Task: estimate the DFT-r2SCAN result for L12 Ni3Cu.
Answer: shear modulus μ 88 GPa and modulus of elasticity 231 GPa

Q: What does DFT-r2SCAN give for the (11-20) surface of SmMn6Sn6 in P6/mmm?
A: The surface energy per unit area is 0.92 J/m^2.